EuFCl (space group P4/nmm, No. 129)
functional: r2SCAN
lowest zone-centre optic mode frequency (negative when imaginary): 81.76 1/cm

Zr₂TiSnS₆Se₂ (space group Cm, No. 8)
functional: PET-OMAD-S (machine-learned potential)
remark: doubtful: it includes the strain energy of another functional's geometry
ΔEf: -1.2 eV/atom

YScNb₂Ge₂ (space group P4mm, No. 99)
functional: LDA (VWN)
calculated band gap: 0.0 eV

Ta₂ZrSi₆ (space group C222, No. 21)
functional: PBEsol
remark: without LO-TO splitting
ω_max(Γ): 403 1/cm

PdAuIn2 (space group Fm-3m)
functional: r2SCAN
remark: without LO-TO splitting
ω_max(Γ): 125 1/cm

Li₂SiSe₂S (space group Cc, No. 9)
functional: HSE06
average nearest-neighbor distance around Se (CN = 4): 2.486 angstrom
average nearest-neighbor distance around S (CN = 4): 2.329 angstrom

Pt₃SSe₂Te₃ (space group P3m1, No. 156), [1-100] axis strained uniaxially by +1%
functional: rVV10
lowest zone-centre optic mode frequency (negative when imaginary): 26.78 1/cm

Cu₂CoCrO₄ (space group C2/m, No. 12), (001) plane strained biaxially by -2.4%
functional: HSE06
calculated band gap: 2.7 eV

BeCdSi₂P₄ (space group I-4, No. 82)
functional: LDA
electron band mass: 0.33 m₀

Rb₂HfCl₂I₄ (space group C2/m, No. 12), [100] axis strained uniaxially by -1%
functional: HSEsol
calculated band gap: 3.3 eV

infinite-layer SrCuO2 (space group P4/mmm), +2.25% shear strain between [110] and [001]
functional: vdW-DF-cx
lowest zone-centre optic mode frequency (negative when imaginary): 142.5 1/cm

MnRuCoAl (space group F-43m, No. 216)
functional: HSE06
remark: doubtful
ΔEf: -0.3 eV/atom